Simulation summary

ordered Sn0.25Si1.25Ge0.5C [P3m1] (biaxial ε_∥ = +0.5%, (10-10) plane) was studied in PET-OMAD-S (machine-learned potential), where its energy relative to the unstrained cell equals 0.638 meV/atom and its mean in-plane stress, positive in tension equals 1.352 GPa. Cd6S5Se [Cm] (+3% biaxial strain in the (001) plane) was studied in Stillinger-Weber (force field), where its energy relative to the unstrained cell equals 16.48 meV/atom and its mean in-plane stress, positive in tension equals 3.369 GPa. Within rev-vdW-DF2, Hf3S4Se2 [P-3m1] (+2.25% shear deformation between [0001] and [1-100]) is found to have an energy relative to the unstrained cell of 0.434 meV/atom and a shear stress of 0.278 GPa. Within GGA-PBEsol, BiVTe4 [P2/m] (-3.6% biaxial strain in the (001) plane, other dimensions held) (remark: doubtful) is found to have an energy relative to the unstrained cell of 23.03 meV/atom. Within MACE-MPA-0 (machine-learned potential), Fe3Co2Ni7 [Amm2] (+2% uniaxial deformation along [001], cell otherwise fixed) is found to have an energy relative to the unstrained cell of 4.538 meV/atom and a uniaxial stress, positive in tension of 6.299 GPa. Within rigid-ion Morse (force field), ordered Sn0.5Ge0.25Si0.25O2 [Cmmm] (under uniaxial strain of +1.5% in the [010] direction) is found to have an energy relative to the unstrained cell of 3.342 meV/atom and a uniaxial stress, positive in tension of 6.760 GPa. BaAu5 [P6/mmm] (under uniaxial strain of +4.5% in the [1-100] direction) was studied in r²SCAN, where its energy relative to the unstrained cell equals 2.351 meV/atom and its uniaxial stress, positive in tension equals 1.258 GPa. HfMn2 [P6_3/mmc] (biaxial ε_∥ = -2%, (11-20) plane) was studied in PET-MAD-S 1.6 (machine-learned potential), where its energy relative to the unstrained cell equals 6.204 meV/atom and its mean in-plane stress, positive in tension equals -3.690 GPa. HfSn3S3Se5 [Pm] (biaxial ε_∥ = -2.25%, (001) plane) was studied in SevenNet-0+D3(BJ) (machine-learned potential), where its energy relative to the unstrained cell equals 8.625 meV/atom and its mean in-plane stress, positive in tension equals -2.629 GPa. Within PET-OMat-S (machine-learned potential), Ag2TaSbO6 [R-3] (+1.8% shear deformation between [1-100] and [0001]) is found to have an energy relative to the unstrained cell of 1.071 meV/atom and a shear stress of 1.301 GPa. Within GGA-PBEsol, BeGeP2 [I-42d] (under uniaxial strain of -3% in the [001] direction) is found to have an energy relative to the unstrained cell of 6.175 meV/atom and a uniaxial stress, positive in tension of -3.647 GPa. Within Tersoff (force field), orthorhombic tridymite (SiO2) [C2221] (+1.2% biaxial strain in the (001) plane) is found to have an energy relative to the unstrained cell of 2.005 meV/atom and a mean in-plane stress, positive in tension of 1.673 GPa.